Calculated properties

With rev-vdW-DF2, we obtain for the band of the Si-O stretch of OH bonded to Si (mixed with the motion of the slab's own bonds; the higher in wavenumber of 2 such; one mode per cell) at the reacting site after the step O-HfCl3* + iPrOH → O-HfCl2(OiPr)* + HCl (earlier: HfCl4 binds at O-H and loses Cl as HCl) on α-cristobalite SiO₂(101) with a single-silanol density of 4.9 nm⁻² (in-plane cell area of 1.6 nm²) (remark: the product may have lower forms) an average length of the stretching bonds of 1.627 Å.
Calculations on the band of the O-H stretch of OH bonded to two Hf (one mode per cell) at the reacting site before the step O-H* + SiMe3(NMe2) → O-SiMe3* + HNMe2 on a-HfO₂ (6.7 OH/nm²) (in-plane cell area of 1.2 nm²) with DFT (PBEsol) (remark: one small patch, and a learned potential made the glass) yield an average length of the stretching bonds of 0.969 Å.
With r²SCAN+rVV10, we obtain for the band of the C-C stretch of CH bonded to two C and Ru (mixed with the bend of CH bonded to two C and Ru; 2 modes per cell) at the reacting site after the step N-H* + Ru(EtCp)(dmpd) → N-Ru(EtCp)* + Hdmpd (dmpd = 2,4-dimethylpentadienyl) on β-Si₃N₄(0001) with NH₂ and NH coverages of 6.0 and 6.0 nm⁻² (in-plane cell area of 1.5 nm²) (remark: the product may have lower forms) an average length of the stretching bonds of 1.437 Å, a Cartesian interatomic force constant along the bond of 27.0 eV/Å² and a share of the assigned vibration in the band of 56 %.